First-principles data

[DFT-PBEsol] barium yttrium lutetium oxide (Ba₄YLu₃O₁₀) (No. 5): ε∞ (isotropic average) = 4.118, direction-averaged n(0) = 2.029